DFT results

Q: What does r2SCAN meta-GGA give for Pb4CdS4Te (space group I4/m)?
A: The atomic volume is 27 Å3/atom.

Q: What does PET-OMAD-S (machine-learned potential) give for Al3Sc4N7 (space group R3m)?
A: The Hill-averaged shear modulus GH is 155.4 GPa, the VRH-averaged elastic modulus E is 377.9 GPa, the elastic stiffness c11 is 446.6 GPa, the elastic stiffness c12 is 118.7 GPa, the elastic stiffness c13 is 94.57 GPa and the elastic stiffness c33 is 485.4 GPa.

Task: estimate the PET-OMat-S (machine-learned potential) result for GaMn4Sr2Si3 (space group Amm2).
Answer: bulk elastic modulus 50 GPa

Task: estimate the MACE-MPA-0+D3(BJ) (machine-learned potential) result for W2TiO8 (space group P-3m1).
Answer: atomic volume 16 Å3/atom

Q: What does HLE16 give for Zn2Mg2S3Te (space group R3m)?
A: The effective mass of electrons is 0.31 m_e.

Task: estimate the HSE03 result for h-W2N3 (pressure: 6 GPa).
Answer: theoretical band gap 0.0 eV

Q: What does r2SCAN meta-GGA give for ZnCuSi2O6 (space group P3m1)?
A: The optical reflectance for 589 nm light is 15.02 %, the refractive index at 589 nm is 2.196, the imaginary refractive index (589 nm) is 0.351, the refractive index at 193 nm is 1.865 and the imaginary refractive index (193 nm) is 0.446.

Task: estimate the r2SCAN meta-GGA result for CoIr3 (space group I4/mmm) (uniaxial [001] strain of -1%).
Answer: mean density of states in a window of roughly ±0.2 eV centred on EF 0.735 states/eV per atom, mean Fermi speed 4.904 10⁵ m/s, spin polarisation in the vicinity of the Fermi level -16.60 % and maximum site-projected spin moment 2.063 Bohr magnetons

Task: estimate the r2SCAN meta-GGA result for Ce2CN2O2 (space group P-3m1).
Answer: theoretical band gap 0.3 eV

Task: estimate the r2SCAN meta-GGA result for Sb3AlN2As2 (space group P3m1).
Answer: volumetric mass density 5.049 g/cm^3, average nearest-neighbor distance 2.311 angstrom, a 3.665 angstrom and unit-cell edge length c 16.11 angstrom

Q: What does DD-r²SCANH give for ZnSr2F6 (space group I4/mmm)?
A: The theoretical smallest direct gap is 10.97 eV and the median photon energy hν for optical transitions is 19.70 eV.

Task: estimate the WC result for MoLi2F6 (space group P312) (biaxially strained by -1.5% in the (0001) plane, cell otherwise fixed).
Answer: net magnetization 0.2 Bohr magnetons per atom

Q: What does r2SCAN meta-GGA give for ZnBeSeTe (space group Pmm2) (-2% isotropic strain within the (010) plane)?
A: The elastic strain energy is 7.468 meV atom⁻¹ and the average of the two in-plane principal stresses (tension taken as positive) is -2.689 GPa.

Task: estimate the rVV10 result for C3H5AuClN (space group P21/m) (pressure: 4 GPa) (remark: doubtful: the cell isn't fully relaxed).
Answer: theoretical smallest direct gap 3.040 eV

Task: estimate the DFT (PBEsol) result for GaIr2W (space group P4/mmm).
Answer: enthalpy of formation -0.4 eV per atom

Task: estimate the HSE06 hybrid DFT result for AlGa2YN4 (space group I-4).
Answer: theoretical smallest direct gap 3.797 eV